DFT (LDA) gives a neutral W-site vacancy (v_{W}) (site 3 of 3) in Se8 V1 W3 [Pmm2, no. 25] (24 atoms/cell) (remark: doubtful) a total magnetization of the cell of 0.007 μ_B.